First-principles data

Within PBEsol, the In_{Hg} defect in BeHgS2 (P-4m2) (1 of 8 replaced) is found to have a theoretical largest gap near E_F of 1.029 eV and a theoretical energy gap between occupied and unoccupied states of 0.000 eV. TiSnTaS6 (Cm) was studied in HSE06+D3(BJ), where its mean density of states in a window of roughly ±0.2 eV centred on E_F equals 0.207 states/eV per atom. Ti2Ru5Al3 (P-1) was studied in PBEsol, where its mean density of states in a window of roughly ±0.4 eV centred on E_F equals 0.620 states/eV per atom. Within r2SCAN, a neutral H interstitial in BeCd3S2Te2 (R3m) (32-atom cell) is found to have a largest host-atom relaxation distance of 0.531 Å. A nanosheet of PbGe2Br6 (C2/m) (2 layers thick) was studied in rVV10, where its valence band maximum below the vacuum level equals 6.79 eV. the (1 1 0) V4MnAl surface (P4/mmm) (4.2 Å slab) was studied in HSE06, where its theoretical band gap equals 0.00 eV. Within HSE06, the (0 0 1) IrPtGe2 surface (P21/m) (12.4 Å slab) is found to have a mean density of states in a window of roughly ±0.2 eV centred on E_F of 0.282 states/eV per atom. the (1 1 0) Pd2NiAu surface (P4/mmm) (3.9 Å slab) was studied in HSE06, where its theoretical band gap equals 0.00 eV. Within LDA, HfTi2Fe3Ir3Ga3 (Imm2) is found to have a mean density of states in a window of roughly ±0.4 eV centred on E_F of 0.369 states/eV per atom. the (1 1 1) L1₂-ordered Pd3Ag surface (11.3 Å slab) was studied in HSE06, where its theoretical band gap equals 0.00 eV. Zr5C3N2 (C2/m) was studied in mBEEF, where its mean density of states in a window of roughly ±0.4 eV centred on E_F equals 0.224 states/eV per atom. Within r2SCAN, the V_{Ga}[0] defect (next to 4 Sb) in In2Ga3As3Sb2 (I-4m2) (30-atom supercell, referenced to the pure elements) is found to have an E_f of 2.68 eV. A thin (010)-oriented layer of Ca2VO4 (~14 Å thick, indexed on the ordered crystal's axes) was studied in HSE06, where its net spin moment equals 0.14 Bohr magnetons per atom. Within r²SCAN+rVV10, the (1 1 0) Ta5Pd surface (P4/mmm) (9.3 Å slab) is found to have a γ_surf of 2.82 J m-2. the (11-20) BaRh2Sb surface (R-3m) (4.5 Å slab) was studied in v2-sregTM, where its work function Φ equals 3.71 eV. SrRuNiO6 (P312) was studied in TASK, where its mean density of states in a window of roughly ±0.2 eV centred on E_F equals 0.445 states/eV per atom, its spin polarisation in the vicinity of the Fermi level equals 100 % and its max. atomic spin moment m_s equals 1.390 μ_B.